At the ωB97M-V//PBE0-D3(BJ) level, the gas-phase reaction AlH2(NHMe) → AlH + MeNH2 (remark: not checked against measurements; the program warned about an electronic state) shows an activation enthalpy at 298 K (one step) of 286.9 kJ/mol, a Gibbs energy of activation at 298 K and 1 bar (one step) of 285 kJ/mol, a Gibbs energy of activation at 500 K and 1 bar (one step) of 284 kJ/mol and a Gibbs energy of activation at 700 K and 1 bar (one step) of 284 kJ/mol.
According to r2SCAN-D4//PBE0-D3(BJ), the gas-phase reaction AlH3(NMe3) + H2O → AlH2(OH)(NMe3) + H2 (remark: not checked against measurements; the barrier from the reactants' complex may be much higher) has an activation enthalpy at 298 K (one step, from separated reactants) of 11.9 kJ/mol.
At the r2SCAN-D4//PBE0-D3(BJ) level, the gas-phase reaction Mn(MeCp)(CO)3 + NH3 → Mn(NH2)(CO)3 + MeCpH (remark: not checked against measurements; the saddle lies below the separated products; the barrier from the reactants' complex may be much higher) shows an activation enthalpy at 298 K (one step, from separated reactants) of 207.5 kJ/mol.
According to r2SCAN-D4//ωB97X-D3(BJ), the abstraction reaction TaI5 + H → TaI4 + HI in the gas phase (remark: the same calculation in ωB97M-V missed its lab check on activation energies; strong spin-orbit coupling is left out) has an activation enthalpy at 298 K (from separated reactants, doublet path) of -18.3 kJ/mol.
At the ωB97M-V//PBE0-D3(BJ) level, the gas-phase reaction AlCl2(NHEt) → AlCl2(NH2) + C2H4 (remark: not checked against measurements) shows an activation enthalpy at 298 K (one step) of 321.6 kJ/mol, a Gibbs energy of activation at 298 K and 1 bar (one step) of 320 kJ/mol, a Gibbs energy of activation at 500 K and 1 bar (one step) of 320 kJ/mol and a Gibbs energy of activation at 700 K and 1 bar (one step) of 319 kJ/mol.
According to ωB97M-V//ωB97X-D3(BJ), the homogeneous gas reaction in which MoO2Cl2 and Zn(C2H5)2 swap ligands to yield MoO2(C2H5)Cl and Zn(C2H5)Cl (remark: not checked against measurements) has an activation enthalpy at 298 K (from separated reactants, singlet path) of 3.5 kJ/mol.
At the r2SCAN+rVV10//PBE0-D3(BJ) level, the gas-phase reaction Al(N(CH3)2)2Cp → Al(CH3NCH2)Cp + HN(CH3)2 (remark: the same calculation in ωB97M-V missed its lab check on main-group barriers; the saddle lies below the separated products) shows an activation enthalpy at 298 K (one step) of 196.3 kJ/mol.
According to optB88-vdW//PBE0-D3(BJ), the gas-phase reaction AlH2Cl → AlCl + H2 (remark: the same calculation in ωB97M-V missed its lab check on main-group barriers) has an activation enthalpy at 298 K (one step) of 289.2 kJ/mol.
According to PBE0-D3(BJ)//ωB97X-D3(BJ), the gas-phase reaction Al(CH3)3 + SiCl(OSiH3)3 → Al(CH3)2Cl + Si(CH3)(OSiH3)3 (second reactant: a molecular model of a chloride; surface modeled: silica) (remark: not checked against measurements) has an activation enthalpy at 298 K (from separated reactants, singlet path) of 58.6 kJ/mol.
At the r2SCAN-D4//PBE0-D3(BJ) level, the gas-phase reaction S(OiPr)2 → S(OH)(OiPr) + propene (remark: not checked against measurements) shows an activation enthalpy at 298 K (one step) of 181.4 kJ/mol.
At the CCSD(T)//PBE0-D3(BJ) level, the gas-phase reaction GaCl2(NiPr2) → GaHCl2 + iPrN=CMe2 (remark: not checked against measurements) shows an activation enthalpy at 298 K (one step) of 148.4 kJ/mol.
According to ωB97M(2)//PBE0-D3(BJ), the gas-phase reaction AlH2(OEt) → AlH + EtOH (remark: not checked against measurements) has an activation enthalpy at 298 K (one step) of 300.1 kJ/mol.
At the CCSD(T)//ωB97X-D3(BJ) level, the gas-phase oxidative addition CuI + SiH2Cl2 → Cu(SiH2Cl)ClI (remark: the same calculation in ωB97M-V missed its lab check on activation energies; a large T1 diagnostic; its basis overbinds saddles with such heavy atoms, so the barrier is probably too low) shows an activation enthalpy at 298 K (from separated reactants, triplet path) of 219.4 kJ/mol.
According to ωB97M(2)//PBE0-D3(BJ), the gas-phase reaction Te(OiPr)2 + H2O → Te(OH)(OiPr) + iPrOH (remark: not checked against measurements; the barrier from the reactants' complex may be much higher) has an activation enthalpy at 298 K (one step, from separated reactants) of 62.7 kJ/mol.
At the ωB97M-V//PBE0-D3(BJ) level, the gas-phase reaction CH3NCHC(CH2)OH → CH3NCHCCH + H2O (remark: this method missed its lab check on main-group barriers) shows an activation enthalpy at 298 K (one step) of 336.6 kJ/mol.
According to r2SCAN-D4//ωB97M-V, the gas-phase reaction BEt3 → BHEt2 + C2H4 (remark: the same calculation in ωB97M-V missed its lab check; the saddle lies below the separated products) has an activation enthalpy at 298 K (one step) of 132.7 kJ/mol.